DFT results

r²SCAN+rVV10 gives MgSn24S53 (Cm, #8) a monolayer ionization potential of 6.74 eV, a vacuum level offset ΔE_vac between the two sides of an isolated layer of 0.23 eV, a calculated bulk-to-monolayer band-gap widening of 0.40 eV, a net sheet magnetisation of a free-standing layer of 0 μB per nm² and an energy per unit area required to peel a layer from the bulk of 10.5 meV/Å².